Computed values

amorphous multicomponent oxide with In, Ga and Zn cations in a mole ratio of 3:1:2, O atom (bonded to 1 In and 2 Zn; to 2 In and 2 Zn without the defect; 2.76 Å from the defect) at interstitial H (charge -1; as a hydroxyl; nearest metals In at 2.7 Å, In at 2.8 Å, In at 2.8 Å, Ga at 2.9 Å and Zn at 3.3 Å)
functional: LAK on r²SCAN geometries
remark: such values missed their lab check; a learned potential made the glass; it may ionize in a larger cell; metals trap two of the electrons, and in HSE06 such forms are almost never as stable as charge +1
¹⁷O NMR quadrupolar coupling parameter C_Q: 2.65 MHz

pristine Ru(0001), band of the skeletal bend at N bonded to two C, Hf and Ru (the lower in wavenumber of 2 such; one mode per cell) at the reacting site after the step Hf(NMe2)4 → Hf(NMe2)3* + NMe2*, simulation cell of 1.0 nm²
functional: r²SCAN+rVV10
remark: the product may have lower forms
contribution of the assigned motion to the band: 37 %

pristine W(110), reaction HfCl4 → HfCl3* + Cl* at a full inhibitor layer of hexanethiol (bound by HexSH → C6H13S* + ½ H2; 6.1 per nm²), less one molecule per cell,, supercell area of 1.48 nm²
functional: r²SCAN+rVV10
remark: not checked against measurements; from a constrained structure, not a true saddle; the inhibitors move aside, over an unknown barrier; the reference layer relaxed to a lower form; the top may be a constrained point on the way into the layer
energy of the transition state with respect to the separated reactants: 1.13 eV
ETS(inhibited) − ETS(uninhibited), each at its best site: 4.15 eV

gas-phase dissociation MoCl3(PMe3)2 → MoCl2(PMe3)2 + Cl
functional: B2GP-PLYP-D3(BJ)//ωB97X-D3(BJ)
remark: not checked against measurements; a ground state's spin is unsure
energy required to break the bond at T = 0 K: 3.70 eV